Computed values

With PET-MAD-S 1.6 (machine-learned potential), we obtain for tetragonal Au2CdSiSe4 (I-4) an E_f of -0.3 eV/atom.
With SCAN, we obtain for rhombohedral Mg2TiGeO6 (R3) (remark: doubtful: it includes the strain energy of another functional's geometry) an E_f of -2.8 eV/atom.
With GGA-PBEsol, we obtain for tetragonal Ba3Sc2O5F2 (I4/mmm) an E_f of -3.4 eV/atom.
With PET-MAD-S 1.6 (machine-learned potential), we obtain for monoclinic Zr4GeP7 (Pm) an E_f of -1.0 eV/atom.
With GGA-PBE, we obtain for Ba2SrHf3O9 (P4/mmm) (remark: doubtful) an E_f of -3.3 eV/atom.
With GGA-PBEsol, we obtain for HfCoPdSi2 (I-4m2) an E_f of -0.7 eV/atom.
With SevenNet-l3i5 (machine-learned potential), we obtain for hexagonal WReS4 (P-6m2) (remark: doubtful: it includes the strain energy of another functional's geometry) an E_f of -0.6 eV/atom.
Calculations on rhombohedral Ti6NbN7 (R-3m) with GGA-PBE yield an E_f of -1.6 eV/atom.
With MACE-MPA-0 (machine-learned potential), we obtain for tetragonal InAgO (P4/mmm) an E_f of -0.3 eV/atom.
With GGA-PBEsol, we obtain for orthorhombic ordered VTa0.5Nb0.5O4 (Imm2) (spins ferromagnetic) an E_f of -2.7 eV/atom.
Calculations on tetragonal ordered Mg0.5Zn0.5S (P-4m2) with GGA-PBEsol yield an E_f of -1.1 eV/atom.
Calculations on monoclinic Sb2Se3 (C2/m) with DFT-LDA yield an E_f of -0.2 eV/atom. In experiments on Sb2Se3 (Pnma), the formation enthalpy is -30.5 kcal/mol (298 K, high-temperature calorimetry).
Calculations on orthorhombic RuCoPtNi (Pmmm) with GGA-PBEsol yield an E_f of 0.1 eV/atom.
With MACE-MPA-0 (machine-learned potential), we obtain for hexagonal NbC (P6_3/mmc) an E_f of -0.4 eV/atom. Experimentally, NbC (cubic, Fm-3m) has a formation enthalpy of -33.6 kcal/mol, or -0.729 eV/atom.
With DFT-LDA, we obtain for MoSn2S6 (R-3) (remark: doubtful: the reference from which the result counts may be unsound) an E_f of -0.6 eV/atom.
With r²SCAN, we obtain for monoclinic NaW2S4 (P2/m) an E_f of -0.7 eV/atom.
With WC, we obtain for rhombohedral SrSnHfZrO6 (R3m) (remark: doubtful: it includes the strain energy of another functional's geometry) an E_f of -2.9 eV/atom.
Calculations on tetragonal ordered Cs0.5K0.5SnCl3 (P4/mmm) with PET-OMat-S+D3(BJ) (machine-learned potential) yield an E_f of -1.7 eV/atom.
Calculations on monoclinic CdHg5S6 (Pm) with PET-OMat-S (machine-learned potential) yield an E_f of -0.2 eV/atom.
Calculations on Sn2Pb3Si3 (Pm) with r²SCAN+rVV10 (remark: doubtful: it includes the strain energy of another functional's geometry) yield an E_f of 0.3 eV/atom.
With r²SCAN, we obtain for orthorhombic LiInTaP3 (Ama2) an E_f of -0.3 eV/atom.
With r²SCAN+rVV10, we obtain for monoclinic In4P2BiSb (Cm) (remark: doubtful: it includes the strain energy of another functional's geometry) an E_f of -0.1 eV/atom.
With DFT-LDA, we obtain for rhombohedral ordered In1.5Al0.5O3 (R3) (remark: doubtful: it includes the strain energy of another functional's geometry) an E_f of -2.3 eV/atom.
With GGA-PBEsol, we obtain for Nb2O5 (Pmmn) an E_f of -2.8 eV/atom. Measurements on Nb2O5 (phase not stated) find a formation enthalpy of -2.87 eV/atom (298 K).